Ga2CuAgSe4 (I-4) / SevenNet-0 (machine-learned potential) / energy of formation: -0.47 eV per atom
Pb6STe4Se (Cm) / r2SCAN / energy of formation: -0.55 eV per atom